Simulation summary

DFT-PBE gives a (1 0 0)-oriented surface of tetragonal AlNaGe (P4/nmm, #129) (6.3 Å thin film) an electron work function of 3.67 eV.
DFT-PBEsol gives the (010) surface of Ag2PdO2 (Immm) (4.6 Å film) an electron work function of 4.96 eV.
DFT-PBEsol gives a (112̄0)-oriented surface of trigonal Ta₂CN (P3m1, #156) (4.8 Å thin film) an electron work function of 3.97 eV.
RPBE predicts that a (1 1 0)-oriented surface of orthorhombic ordered NiGe₀.₅Si₀.₅ (Pmm2, #25) (9.1 Å thin film) has an electron work function of 4.53 eV.
DFT-PBEsol gives an atomically thin sheet of monoclinic TiHfS₂Se₂ (Pm, #6) (1-layer) (remark: doubtful) an electron work function of 5.49 eV.
DFT (LDA) gives an atomically thin sheet of trigonal PtSeTe (P3m1, #156) (3-layer-thick film) (remark: doubtful) an electron work function of 4.33 eV.
DFT-PBEsol gives a (110) slab of gallium(III) arsenide (thickness ~10 Å, N replacing the outermost As atoms) an electron work function of 4.78 eV.
DFT-r2SCAN predicts that the (100) surface of η2-AlCu (C2/m) (15.9 Å film) has an electron work function of 4.01 eV.
DFT-PBEsol predicts that a (1 1 0)-oriented surface of tetragonal Al₂NiCo (P4/mmm, #123) (6.0 Å thin film) has an electron work function of 4.90 eV.
DFT-PBEsol predicts that a (0 1 0)-oriented surface of triclinic Al₂Fe₃Si₃ (P1̄, #2) (11.8 Å thin film) has an electron work function of 4.80 eV.
DFT-r2SCAN gives a (1 1 0)-oriented surface of L21 InAu₂Sc (4.7 Å thin film) an electron work function of 4.19 eV.
r2SCAN+SOC predicts that a (0001)-oriented surface of trigonal In₃Ni₂ (P3̄m1, #164) (10.7 Å thin film) has an electron work function of 4.22 eV.